At the PBEsol+DMFT level, RhMo (No. 123) shows a maximum dynamically screened moment of a d shell in the paramagnetic state of 0.111 μB, a highest instantaneous on-site magnetic moment of the d electrons of 1.776 μB and an effective mass enhancement of 1.134.
At the PBEsol+DMFT level, PbIrNb (No. 216) shows a maximum dynamically screened moment of a d shell in the paramagnetic state of 0.000 μB and a highest instantaneous on-site magnetic moment of the d electrons of 1.714 μB.
At the PBEsol+DMFT level, PdCaN (No. 123) shows a maximum dynamically screened moment of a d shell in the paramagnetic state of 0.059 μB, a highest instantaneous on-site magnetic moment of the d electrons of 0.814 μB and an effective mass enhancement of 1.057.
At the PBEsol+DMFT level, Ta4V3 (P6/mmm) shows a maximum dynamically screened moment of a d shell in the paramagnetic state of 0.208 μB, a highest instantaneous on-site magnetic moment of the d electrons of 1.862 μB and an effective mass enhancement of 1.130.